Simulation summary

In the lab, CuBr (F-43m) shows a band gap of 3.08 eV (γ, cubic, direct, at low temperature). With PBE0, we obtain for γ-copper(I) bromide (initial structure: zinc blende) a calculated band gap of 2.37 eV.
Calculations on tetragonal Al4P3As in #115 with GGA-PBEsol yield a calculated band gap of 1.26 eV.